Simulation summary

Formula & Symmetry & System & Theory & Ionization energy [eV] \\
\hline
InGa3N2Sb2 & Cm & (010) surface, 9.5 Å film & rev-vdW-DF2 & 4.76 \\